Calculated properties

crystal & space group & system & functional & remark & effective mass of electrons [mₑ] \\
\hline
monoclinic NaSr$_{2}$Fe$_{2}$N$_{3}$ & C2/c & -1.5% uniaxial strain along [100] & DFT-PBEsol & doubtful: the gap is so narrow that the bands may be inverted & 2.53 \\
Ag6AsPS8 & Pm & on the lattice of Ag6AsPSe8 & DFT-PBEsol & - & 0.14 \\
trigonal MgCdZn$_{4}$O$_{6}$ & P3m1 & - & SCAN & - & 0.20 \\
BaSbO3 & C2/m & +1.5% uniaxial strain along [001] & DFT-r2SCAN & doubtful & 0.27 \\
orthorhombic Si$_{3}$GeC$_{2}$ & Cmc2$_{1}$ & +1% uniaxial strain along [100], other dimensions held & GLLB-SC & - & 0.33 \\
rhombohedral B$_{6}$Sb & R$\bar{3}$m & - & DFT-r2SCAN & - & 0.21 \\
monoclinic C$_{8}$H$_{2}$Cl$_{4}$O$_{4}$ & C2/m & at 4.5 GPa & r2SCAN+D3(BJ) & doubtful & 2.04 \\
triclinic Cs$_{2}$AlInC$_{4}$O$_{12}$ & P$\bar{1}$ & on the lattice of Cs2AlGaC4O12 & DFT-HSE06 & - & 1.00 \\
monoclinic Cd$_{2}$Sn$_{2}$SiO$_{8}$ & C2/m & at 10 GPa & DFT-r2SCAN & doubtful: the cells may differ in a second way, such as a distortion that only some of them made, so their differences needn't come from the stated change & 0.25 \\
Mg8SeTe7 & Pmm2 & +1.5% uniaxial strain along [010] & DFT-HSE06 & - & 0.20 \\
TlH2N & P21/m & - & r2SCAN-L & - & 0.34 \\
tetragonal Sr$_{3}$ZnS$_{4}$ & P4/mmm & - & DFT (LDA) & - & 0.25 \\